Computed values

When the reaction O-[C3H9Si]* + Si(NCO)4 → O-Si(NCO)3* + [C3H9Si]NCO at a full inhibitor layer of (dimethylamino)trimethylsilane (bound by SiMe3(NMe2) + H* → SiC3H9* + C2H7N; 2.8 per nm²), less one molecule per cell, on amorphous SiO2 with 4.1 OH/nm² (1.45 nm² surface unit cell, gas-phase pressure of 10 Pa) is calculated with transition-state theory on rev-vdW-DF2//r²SCAN+rVV10 (remark: not checked against measurements; one patch of a glass that a learned potential made; the slab has a lower form; with estimated vibrations), the log10 of the net rate per site in s⁻¹, ignoring competing reactions (150 °C) is -23.4, the log10 of the net rate per site in s⁻¹, ignoring competing reactions (250 °C) is -19.5 and the log10 of the net rate per site in s⁻¹, ignoring competing reactions (350 °C) is -16.8. We ran transition-state theory on rev-vdW-DF2//r²SCAN+rVV10 on the reaction Ru(EtCp)2 → C14H17Ru* + H* (by C-H scission; Ru(EtCp)2 = bis(ethylcyclopentadienyl)ruthenium) at a full inhibitor layer of 1-hexene (bound by BuCHCH2 → C6H11* + ½ H2; 2.7 per nm²), less one molecule per cell, on clean Cu(111) surface (1.48 nm² surface unit cell, gas-phase pressure of 10 Pa) (remark: not checked against measurements; an unconfirmed saddle; assumes that the H is carried off; with estimated vibrations) and found that its log10 of the net rate per site in s⁻¹, ignoring competing reactions (150 °C) is -3.1, its log10 of the net rate per site in s⁻¹, ignoring competing reactions (250 °C) is -2.6 and its log10 of the net rate per site in s⁻¹, ignoring competing reactions (350 °C) is -2.2. We ran transition-state theory on optB88-vdW//r²SCAN+rVV10 on the reaction [C4H9S]* + TaCl5 → Cl* + [C4H9S]TaCl4 at a full inhibitor layer of butanethiol (bound by BuSH → C4H9S* + ½ H2; 6.1 per nm²), less one molecule per cell, on clean W(110) surface (1.48 nm² surface unit cell, gas-phase pressure of 10 Pa) (remark: not checked against measurements; from a constrained structure, not a true saddle; other bonds change too; the adsorbed precursor is ionized, so this holds only at about one per cell; the reference layer relaxed to a lower form; the top may be a constrained point on the way into the layer; with estimated vibrations) and found that its log10 of the net rate per site in s⁻¹, ignoring competing reactions (250 °C) is -5.7, its log10 of the net rate per site in s⁻¹, ignoring competing reactions (400 °C) is -3.3 and its log10 of the net rate per site in s⁻¹, ignoring competing reactions (550 °C) is -2.2. When the reaction [C5H14NSi]* + Ru(EtCp)2 → EtCp* + [C5H14NSi]Ru(EtCp)* (Ru(EtCp)2 = bis(ethylcyclopentadienyl)ruthenium) at a full inhibitor layer of (dimethylamino)trimethylsilane (bound by SiMe3(NMe2) → SiC5H14N* + ½ H2; 1.9 per nm²) on clean Ru(0001) surface (1.57 nm² surface unit cell, gas-phase pressure of 10 Pa) is calculated with transition-state theory on r²SCAN+rVV10 (remark: not checked against measurements; from a constrained structure, not a true saddle; the final products' energy is unknown; with estimated vibrations), the log10 of the net rate per site in s⁻¹, ignoring competing reactions (150 °C) is -51.2, the log10 of the net rate per site in s⁻¹, ignoring competing reactions (250 °C) is -41.7 and the log10 of the net rate per site in s⁻¹, ignoring competing reactions (350 °C) is -35.2. When the reaction HfCl4 → HfCl3* + Cl* at a full inhibitor layer of hexafluoroacetylacetone (enol) (bound by Hhfac + OH* → C5HO2F6* + H2O; 2.5 per nm²), less one molecule per cell, on amorphous HfO2 with 6.7 OH/nm² (1.19 nm² surface unit cell, gas-phase pressure of 10 Pa) is calculated with transition-state theory on optB88-vdW//r²SCAN+rVV10 (remark: not checked against measurements; one patch of a glass that a learned potential made; the product can fall back, so it assumes a further step that takes 1 s; the reference layer relaxed to a lower form; with estimated vibrations), the log10 of the net rate per site in s⁻¹, ignoring competing reactions (150 °C) is 3.2, the log10 of the net rate per site in s⁻¹, ignoring competing reactions (250 °C) is 2.5 and the log10 of the net rate per site in s⁻¹, ignoring competing reactions (350 °C) is 0.4. When the reaction O-[C5H13O2Si]* + HfCl4 → O-HfCl3* + [C5H13O2Si]Cl* at a full inhibitor layer of trimethoxy(propyl)silane (bound by Si(nPr)(OMe)3 + H* → SiC5H13O2* + CH4O; 2.0 per nm²) on amorphous TiO2 with 4.1 OH/nm² (1.46 nm² surface unit cell, gas-phase pressure of 10 Pa) is calculated with transition-state theory on ωB97M-V//r²SCAN+rVV10 (remark: not checked against measurements; from a constrained structure, not a true saddle; one patch of a glass that a learned potential made; the product can fall back, so it assumes a further step that takes 1 s; the top may be a constrained point on the way into the layer; with estimated vibrations), the log10 of the net rate per site in s⁻¹, ignoring competing reactions (350 °C) is -8.5. When the reaction MoO2Cl2 → MoO2Cl* + Cl* at a full inhibitor layer of iodoethane (bound by EtI → C2H5* + I*; 2.6 per nm²), less one molecule per cell, on clean Mo(110) surface (1.54 nm² surface unit cell, gas-phase pressure of 10 Pa) is calculated with transition-state theory on r²SCAN+rVV10 (remark: not checked against measurements; an upper limit; the inhibitors move aside, over an unknown barrier; with estimated vibrations), the log10 of the net rate per site in s⁻¹, ignoring competing reactions (250 °C) is 4.2, the log10 of the net rate per site in s⁻¹, ignoring competing reactions (400 °C) is 4.2 and the log10 of the net rate per site in s⁻¹, ignoring competing reactions (550 °C) is 4.1. When the reaction Mn(EtCp)2 → C14H17Mn* + H* (by C-H scission, on the surface's metal atoms; Mn(EtCp)2 = bis(ethylcyclopentadienyl)manganese) on clean TiN(100) (1.16 nm² surface unit cell, gas-phase pressure of 10 Pa) is calculated with transition-state theory on rev-vdW-DF2//r²SCAN+rVV10 (remark: this method missed its lab check on sticking probabilities; assumes that the H is carried off; crowded by its periodic images; the adsorbed molecule has a nearly broken bond; the gas's spin state is unsure; the product is barely a minimum; with estimated vibrations), the log10 of the net rate per site in s⁻¹, ignoring competing reactions (150 °C) is 4.2, the log10 of the net rate per site in s⁻¹, ignoring competing reactions (250 °C) is 4.2, the log10 of the net rate per site in s⁻¹, ignoring competing reactions (350 °C) is 4.1 and the log10 of the net rate per site in s⁻¹, ignoring competing reactions (450 °C) is 4.1. We ran transition-state theory on HSE06-D3(BJ)//r²SCAN+rVV10 on the reaction [C8H11O2Si]* + Mo(CO)6 → [C8H11O2Si]Mo(CO)5* + CO at a full inhibitor layer of trimethoxy(phenyl)silane (bound by SiPh(OMe)3 + H* → SiC8H11O2* + CH4O; 1.8 per nm²), less one molecule per cell, on amorphous Al2O3 with 7.2 OH per nm² (1.11 nm² cell, gas at 10 Pa) (remark: not checked against measurements; one patch of a glass that a learned potential made; the slab has a lower form; with estimated vibrations) and found that its log10 of the net rate per site in s⁻¹, ignoring competing reactions (150 °C) is -9.8, its log10 of the net rate per site in s⁻¹, ignoring competing reactions (250 °C) is -8.0 and its log10 of the net rate per site in s⁻¹, ignoring competing reactions (350 °C) is -6.8. When the reaction HfCpCl3 → Hf(C5H5)Cl2* + Cl* (HfCpCl3 = trichloro(cyclopentadienyl)hafnium) on clean distorted cubic-phase TaN(100) (1.54 nm² surface unit cell, gas-phase pressure of 10 Pa) is calculated with transition-state theory on r²SCAN+rVV10 (remark: this method missed its lab check on sticking probabilities; a structure isn't fully relaxed; its electronic state is in doubt; the ideal slab's distortion is peculiar to this cell; the product can fall back, so it assumes a further step that takes 1 s), the log10 of the net rate per site in s⁻¹, ignoring competing reactions (150 °C) is -2.5, the log10 of the net rate per site in s⁻¹, ignoring competing reactions (250 °C) is -1.9, the log10 of the net rate per site in s⁻¹, ignoring competing reactions (350 °C) is -1.5 and the log10 of the net rate per site in s⁻¹, ignoring competing reactions (450 °C) is -1.2. When the reaction O-H* + MoO2Cl2 → O-MoO2Cl* + HCl at a full inhibitor layer of aniline (bound by aniline + OH* → C6H6N* + H2O; 3.6 per nm²) on wurtzite CoO(0001) with 5.7 bridging OH per nm² (a model of cobalt's native oxide) (1.40 nm² cell, gas at 10 Pa) is calculated with transition-state theory on r²SCAN+rVV10 (remark: not checked against measurements; with estimated vibrations), the log10 of the net rate per site in s⁻¹, ignoring competing reactions (250 °C) is 4.2, the log10 of the net rate per site in s⁻¹, ignoring competing reactions (400 °C) is 4.2 and the log10 of the net rate per site in s⁻¹, ignoring competing reactions (550 °C) is 4.1. When the reaction [C4H10O3P]* + Ru(tmm)(CO)3 → [C4H10O3P]Ru(tmm)(CO)2* + CO (Ru(tmm)(CO)3 = tricarbonyl(trimethylenemethane)ruthenium) at a full inhibitor layer of butylphosphonic acid (bound by BuPO3H2 + OH* → PC4H10O3* + H2O; 3.4 per nm²), less one molecule per cell, on amorphous MoO3 with 4.1 OH per nm² (a model of molybdenum's native oxide) (1.46 nm² cell, gas at 10 Pa) is calculated with transition-state theory on r²SCAN+rVV10 (remark: not checked against measurements; a structure isn't fully relaxed; from a constrained structure, not a true saddle; its electronic state is in doubt; may be too low, as electrons probably enter the slab's coarsely sampled conduction band; one patch of a glass that a learned potential made; the reference layer relaxed to a lower form; with estimated vibrations), the log10 of the net rate per site in s⁻¹, ignoring competing reactions (150 °C) is -15.5, the log10 of the net rate per site in s⁻¹, ignoring competing reactions (250 °C) is -12.6 and the log10 of the net rate per site in s⁻¹, ignoring competing reactions (350 °C) is -10.7. We ran transition-state theory on HSE06-D3(BJ)//r²SCAN+rVV10 on the reaction MoO2Br* + H2 → MoHOBr(OH)* on Cu2O(100) (5.6 bridging OH/nm², a model of copper's native oxide) after O-H* + MoO2Br2 → O-MoO2Br* + HBr, with its product in place (1.43 nm² surface unit cell, gas-phase pressure of 10 Pa) (remark: not checked against measurements; a lower path may exist; its electronic state is in doubt; the path was followed in a higher electronic state; the product can fall back, so it assumes a further step that takes 1 s; with estimated vibrations) and found that its log10 of the net rate per site in s⁻¹, ignoring competing reactions (150 °C) is -16.7, its log10 of the net rate per site in s⁻¹, ignoring competing reactions (250 °C) is -15.7, its log10 of the net rate per site in s⁻¹, ignoring competing reactions (350 °C) is -15.0 and its log10 of the net rate per site in s⁻¹, ignoring competing reactions (450 °C) is -14.5.